r2SCAN meta-GGA run on hole-induced peroxide defect (self-trapped holes, net charge +2) in amorphous InGaZnO4 generated by melt quenching at 270 K/ps, on atoms within a few Å of an O site at the top of the valence band, originally bonded to Zn at 1.84 Å, Ga at 1.89 Å, Zn at 1.92 Å (remark: a learned potential made the glass; not checked against measurements, and a related check on crystals missed; a single hole may be bound too weakly; one site in one model; the holes would rather be in the valence band) finished: U_eff = 0.30 eV
transition-state theory on HSE06-D3(BJ)//r2SCAN+rVV10 run on OH-terminated amorphous SiO2 (4.1 OH nm⁻²), reaction SiMe2(nBu)(NMe2) → SiC8H21N(H)* (in which the surface's O-H bond parts, with what it took from the surface in brackets; SiMe2(nBu)(NMe2) = butyl(dimethylamino)dimethylsilane), surface cell area 1.45 nm², p = 10 Pa (remark: r2SCAN+rVV10 missed its lab check on sticking probabilities; one patch of a glass that a learned potential made; the saddle may be that of another motion; the slab has a lower form) finished: log10 of the rate constant from the adsorbed state in s⁻¹ at 250 °C = 9.4